Computed values

According to DFT (r2SCAN), Zr3SnSi4S2O14 (Pm) has a formation energy referenced to the Cm phases of Zr2Si2SO7 and Sn2Si2SO7 of -10.37 meV atom⁻¹.